| compound | space group | system | method | remark | result |
|---|---|---|---|---|---|
| hexagonal AuYbSb (10-10) | P6_3mc | 8.1 Å thick film | r2SCAN | 4f levels left out | valence band maximum below the vacuum level 4.42 eV |
| tetragonal GaPd14Cr | P4/mmm | neutral missing palladium atom (site 1 of 5), simulation box of 32 atoms | r2SCAN | - | average DOS within approximately ±0.4 eV of the Fermi level 1.137 states/eV per atom; near-E_F spin polarization 23.82 %; largest atomic spin magnetic moment 3.431 Bohr magnetons |
| monoclinic Sn5Te6 (110) | C2/m | 12.4 Å thick film | HSEsol | - | electron work function 4.82 eV |
| tetragonal Al4CuMo | I4/mmm | neutral missing copper atom, 24-atom cell, chemical potentials of the pure elements | r²SCAN+D3(BJ) | - | defect formation enthalpy ΔH_f 1.31 eV |